r²SCAN-D4//ωB97X-D3(BJ) gives the gas-phase dissociative electron attachment e⁻ + GaH2(NHMe) → GaH2⁻ + NHMe (remark: not checked against measurements) a thermochemical threshold energy at 0 K of 2.37 eV.
DFT (r2SCAN) predicts that O-deficient, Sb-doped monoclinic ZrO₂ (P21/c), 18.8% of cation sites holding Sb and 4.69% of O sites empty for charge neutrality (stress-free, one quasi-random Zr26Sb6O61 cell) (remark: not checked against measurements) has a shortest edge of the pseudocubic cell of 5.193 Å, a middle edge of the pseudocubic cell of 5.238 Å and a longest edge of the pseudocubic cell of 5.432 Å.
DFT (r2SCAN) predicts that S at the coincidence heterointerface of Rh(111) on Si-terminated 3C-SiC(111) (one solute atom per 0.75 nm², matched at 4:3 surface cells, rotated by 30°, SiC strained by 0.7% and 0.7%) (remark: not checked against measurements; an idealized interface, with no sites tried inside the SiC; the conductor would break within itself first) has a free-surface segregation energy from a substitutional site in bulk Rh (negative if bound) (solute on the Rh fracture surface) of -3.51 eV.
rev-vdW-DF2 predicts that the formation of Pt(acac)* and O* from PtO(acac)* on the Pt(111) facet (acac: acetylacetonate) (remark: this method puts whole depositions too far uphill) has a reaction energy (each species adsorbed separately) of -0.07 eV.
PBEsol (partly with r²SCAN force constants) + T-matrix and Boltzmann transport gives Na on Ga's site in beta-Ga2O3 [C2/m] (octahedral Ga site, charge -2, no free-carrier scattering, 1e20 defects/cm³, 300 K, relaxation-time approximation) (remark: the same calculation in r2SCAN missed its lab check on dopants that give free carriers; the defect's scattering is probably a little low) a phonon frequency (below which 50% of the heat is carried) of 2.1 THz and a phonon mean free path (below which 50% of the heat is carried) of 76 nm.
r²SCAN+rVV10 gives a self-supporting (110)-cut sheet of orthorhombic HfO₂ (polar space group Pmn2_1, No. 31) made up of 5 layers of cations (indexed on a 3.4 × 5.1 × 3.8 Å cell, at +3% biaxial strain, bare) (remark: not checked against measurements) an effective coordination number in cation layer 1 (counted from the surface, mean of both faces) of 5.2, an effective coordination number in cation layer 2 (counted from the surface, mean of both faces) of 6.7 and an effective coordination number in cation layer 3 (counted from the surface, mean of both faces) of 6.7.
transition-state theory on ωB97M-V//r²SCAN+rVV10 gives the reaction O-H* + Mo(NtBu)2(NMe2)2 → O-Mo(NtBu)2(NMe2)* + HNMe2 (Mo(NtBu)2(NMe2)2 = bis(tert-butylimido)bis(dimethylamido)molybdenum) at a full inhibitor layer of (dimethylamino)trimethylsilane (bound by SiMe3(NMe2) + H* → SiC3H9* + C2H7N; 2.7 per nm²), less one molecule per cell, on amorphous Al2O3 with 7.2 OH per nm² (1.11 nm² cell, gas at 10 Pa) (remark: not checked against measurements; from a constrained structure, not a true saddle; one patch of a glass that a learned potential made; the slab has a lower form; the true top may be higher; with estimated vibrations) a log10 of the reaction probability per collision (250 °C) of -5.2.
RPBE//r²SCAN+rVV10 predicts that the reaction 1/2 S2(g) → S(surface) on clean Ni(111) surface after uptake of 6.4 S atoms/nm² (0.62 nm² cell) (remark: r2SCAN+rVV10 missed its lab check; its electronic state is in doubt) has a mean reaction energy (from zero up to this coverage) of -2.04 eV and a mean reaction energy (from 4.8 per nm² up to this coverage) of -1.53 eV.
PBEsol on r²SCAN geometries gives Ru on Mo's site at the stacking fault on (110) in molybdenum disilicide [No. 139] (with a shift of 1/4[1-11]) (remark: not checked against measurements) a segregation energy (on the site nearest the fault plane, negative if bound) of -0.071 eV.
r²SCAN+rVV10 gives one N2 molecule in amorphous SiO2 (at one cell's lowest site, centred 3.06 Å from the nearest atom of the undisturbed glass, closest contact N to O 2.97 Å) (remark: not checked against measurements; a learned potential made the glass) a solution energy (from the free gas, negative if bound) of -0.26 eV and a zero-point correction to the solution energy of 0.03 eV.
PBE0-D3(BJ)//ωB97X-D3(BJ) gives SiHClBrI → SiHBrI + Cl (gas phase) (remark: not checked against measurements) a bond dissociation energy at 0 K of 4.43 eV.
DFT (r2SCAN) predicts that a Ga atom (bonded to 4 O; 3.57 Å from the defect) at interstitial H (charge +1; as a hydroxyl; nearest metals Zn at 2.6 Å, In at 2.6 Å, In at 2.7 Å, Ga at 3.3 Å and Ga at 3.6 Å) in reduced-density amorphous InGaZnO₄ (ρ = 4.75 g cm⁻³) (remark: such values missed their lab check; a learned potential made the glass; includes a lasting rearrangement of the glass; the sign means little, as η is near 1) has a quadrupole coupling C_Q of ⁷¹Ga of 4.2 MHz and a field-gradient asymmetry η of 0.99.